ωB97X-D3(BJ) gives gaseous TaCl3(OiPr)2 (name: trichlorodiisopropoxotantalum) a center-to-ligand d_min(Ta–Cl) of 2.315 Å, a longest Ta–Cl distance from the central atom to a ligand of 2.385 Å, a tantalum–oxygen distance (centre to ligand) of 1.840 Å, a smallest angle subtended at tantalum by two bonded chlorine atoms of 88 °, a max. bond angle Cl-Ta-Cl of 178 ° and a Cl-Ta-O bond angle (min.) of 87 °.